Simulation summary

| formula | symmetry | case | expt. | theory | remark | result |
|---|---|---|---|---|---|---|
| ZnGa2S2Se2 | Cmm2 | neutral V(Ga), cell size N_atoms = 28 | - | DFT (LDA) | - | net μ_spin per cell 1 μB; largest atomic spin magnetic moment 0.106 μB |
| Sc3In2Ga3BAl3N12 | P3 | - | - | DFT-PBEsol | - | reciprocal of the direction-averaged inverse hole effective mass 0.767 m_0; shear modulus (VRH average) 71.38 GPa; E_Hill 188.4 GPa; ω_max(Γ) of the simulation cell 777.0 cm^-1; energy of mixing ΔE_mix (reference states: Sc3Ga5BAl3N12 and Sc3In5BAl3N12, both in space group P31m) -14.75 meV/atom; Poisson's ratio (Voigt–Reuss–Hill average) 0.320 |
| GeSi2N4 | P21/m | (010) surface, 4.4 Å film | - | HSE06@PBE | - | IP 6.77 eV |
| LiGa | Fd-3m | neutral Ga(Li), cell size N_atoms = 32 | - | MS2 | - | average DOS within approximately ±0.4 eV of the Fermi level 0.206 states/eV per atom |
| MnP-type NiSi | Pnma | (001) face, film 8.4 angstroms in thickness | NiSi (Pnma): work function = 4.7 eV | DFT-r2SCAN | - | workfunction 4.50 eV |
| ordered Mo0.25W0.75 | Fm-3m | - | - | DFT-PBEsol | - | average volume per atom 15.6 Å³/atom |
| CrTaS4 | P-6m2 | neutral S vacancy (next to 3 Ta), 24-atom cell, from the pure elements | - | rev-vdW-DF2 | - | E_f 2.92 eV |
| CoCuAl | I4mm | (110) face, film 6.0 angstroms in thickness | - | WC | doubtful: it includes the strain energy of another functional's geometry | surface energy γ 2.17 J/m^2 |
| Ag | - | neutral C(i), cell size N_atoms = 27 | - | DFT-r2SCAN | doubtful | average DOS within approximately ±0.4 eV of the Fermi level 0.298 states/eV per atom |
| Ni2In-type MnCoGe | - | (11-20) face, film 4.1 angstroms in thickness | - | DFT-PBEsol | - | workfunction 4.50 eV |
| AgBa3N | P6_3/mmc | - | - | DFT (LDA) | doubtful: it includes the strain energy of another functional's geometry | formation energy from the elements -0.42 eV/atom |
| YTi2Ga4 | I4/mmm | neutral V(Ga), 28-atom simulation cell, with respect to the elemental phases | - | r²SCAN+rVV10 | doubtful: it includes the strain energy of another functional's geometry | E_f 2.16 eV |
| epsilon-MoO3 | - | freestanding sheet, 2 monolayers | MoO3 (Pnma): ionisation energy = 9.5 eV | rVV10 | - | IP 8.55 eV |
| MoNi | P4/mmm | (101) face, film 10.7 angstroms in thickness | - | vdW-DF-cx | - | average DOS within approximately ±0.2 eV of the Fermi level 1.008 states/eV per atom |
| RbKNb2O6 | Amm2 | N substituting for O (site 4 of 4), 16.7% N | - | DFT-r2SCAN | - | net μ_spin per cell 1 μB; largest atomic spin magnetic moment 0.545 μB |
| Sc2O3 | C2/m | (100) surface, 22.6 Å film | - | PW91 | - | IP 6.56 eV |
| ordered Mg0.5Zn0.5Te | R3m | - | - | DFT-r2SCAN | - | computed lowest direct bandgap 1.923 eV |
| Li3Al2GaO6 | P31m | (10-10) face, film 4.6 angstroms in thickness | - | PW91 | - | computed lowest direct bandgap 2.214 eV |
| rutile VO2 | P4_2/mnm | (100) face, film 6.9 angstroms in thickness | - | DFT-PBE | - | magnetization M 0.33 Bohr magnetons per atom |
| ZrWTe8 | P422 | - | - | DFT-PBE | - | average DOS within approximately ±0.2 eV of the Fermi level 0.279 states/eV per atom |
| Co4NiSi10 | R-3m | - | - | MACE-MPA-0 (machine-learned potential) | - | formation energy from the elements -0.47 eV/atom |
| TaSiC2 | P3m1 | (11-20) face, film 8.0 angstroms in thickness | - | DFT (LDA) | - | workfunction 4.18 eV |
| Ga3PAs2 | P3m1 | (11-20) surface, 9.9 Å film | - | DFT-PBEsol | - | IP 5.04 eV |
| Zn6SeTe5 | P3m1 | - | - | MACE-MPA-0+D3(BJ) (machine-learned potential) | - | incompressibility 51 GPa |
| Ta2NbCN2 | Amm2 | - | - | PET-OMAD-S (machine-learned potential) | without LO-TO splitting | highest Γ-point phonon frequency 762 cm^-1 |
| AgInSe2 | P3m1 | - | - | MACE-MPA-0 (machine-learned potential) | - | lowest q = 0 optical phonon frequency ν_opt (minus sign if imaginary) 27.86 cm^-1 |
| Ti4Nb3Al9 | P4/mmm | neutral Al(Ti) (site 2 of 3), cell size N_atoms = 32 | - | MS2 | - | average DOS within approximately ±0.4 eV of the Fermi level 0.574 states/eV per atom |
| HfSe | P-6m2 | - | - | DFT-r2SCAN | - | average volume per atom 19.2 Å³/atom |
| Co4GeSi3 | R3 | neutral Co vacancy (next to 6 Co, 1 Ge and 6 Si), 32-atom cell | - | TPSS | - | computed E_LUMO − E_HOMO 0.000 eV |
| CoPtNi | - | thin (001)-oriented layer, approximately 13 Å in thickness, {0001}-oriented in the parent hexagonal frame, aluminum in place of the outermost platinum | - | WC | - | magnetization M 0.74 Bohr magnetons per atom |
| Cd8Zn4Se3S5Te4 | P1 | - | - | revPBE+D3(BJ) | doubtful: it includes the strain energy of another functional's geometry | energy of mixing ΔE_mix (reference states: Cd2ZnSe2Te and Cd2ZnS2Te, both in space group Cm) -0.816 meV/atom |
| SiGeAs2O | P2_1 | - | - | mBJ | - | reciprocal of the direction-averaged inverse hole effective mass 0.602 m_0 |